Simulation summary

Formula; Space group; Functional; Result
NaCl-type thorium nitride; -; DFT-r2SCAN; "wavenumber of the lowest optical phonon at the Γ point 357 cm-1; highest zone-centre vibrational wavenumber excluding the longitudinal-optical (LO) shift 357 cm-1"
CaLaFeTaO6; Pc; r2SCAN+U; wavenumber of the lowest optical phonon at the Γ point 76 cm-1
HgZn3Te4; Pmn21; r2SCAN+rVV10; "wavenumber of the lowest optical phonon at the Γ point 26 cm-1; top of the phonon spectrum at Γ with the LO–TO correction applied 202 cm-1"
BaFeF4; Cmc21; r2SCAN+rVV10; wavenumber of the lowest optical phonon at the Γ point 64 cm-1
beta-iron(III) molybdate; -; r2SCAN+U+rVV10; wavenumber of the lowest optical phonon at the Γ point 22 cm-1
RbO3 (rubidium ozonide); P2_1/c; DFT-r2SCAN; wavenumber of the lowest optical phonon at the Γ point 44 cm-1
YLiB12; Fm-3m; DFT-r2SCAN; "wavenumber of the lowest optical phonon at the Γ point -124 cm-1; highest zone-centre vibrational wavenumber excluding the longitudinal-optical (LO) shift 1316 cm-1"
GaPdY; Pnma; DFT-r2SCAN; "wavenumber of the lowest optical phonon at the Γ point 57 cm-1; highest zone-centre vibrational wavenumber excluding the longitudinal-optical (LO) shift 208 cm-1"
TiCrLaCaO6; Pc; DFT-r2SCAN; wavenumber of the lowest optical phonon at the Γ point 92 cm-1
VMnLiF6; P321; r2SCAN+U; wavenumber of the lowest optical phonon at the Γ point 104 cm-1
ScGd3O6; Cmc2_1; r2SCAN+rVV10; wavenumber of the lowest optical phonon at the Γ point 75 cm-1
BiNiO5As; P-1; r2SCAN+U; wavenumber of the lowest optical phonon at the Γ point 66 cm-1
ordered GaSe0.5S0.5; Pnma; r2SCAN+rVV10; "wavenumber of the lowest optical phonon at the Γ point 19 cm-1; top of the phonon spectrum at Γ with the LO–TO correction applied 346 cm-1; static dielectric constant perpendicular to the layers 5.63"
TaCu3Te3S; R3m; r2SCAN+rVV10; "wavenumber of the lowest optical phonon at the Γ point 64 cm-1; top of the phonon spectrum at Γ with the LO–TO correction applied 403 cm-1; polar coupling factor 1/ε(∞) − 1/ε(0) 0.00409"
gadolinium gallium garnet (GGG); -; DFT-r2SCAN; wavenumber of the lowest optical phonon at the Γ point 84 cm-1
Bi3CaO6; R-3; r2SCAN+rVV10; "wavenumber of the lowest optical phonon at the Γ point 50 cm-1; highest zone-centre vibrational wavenumber excluding the longitudinal-optical (LO) shift 538 cm-1"
Ga2Sr3O6; I4/mmm; DFT-r2SCAN; wavenumber of the lowest optical phonon at the Γ point 85 cm-1
Pb2CoWO6 (lead cobalt tungstate); C2/m; r2SCAN+U; wavenumber of the lowest optical phonon at the Γ point 22 cm-1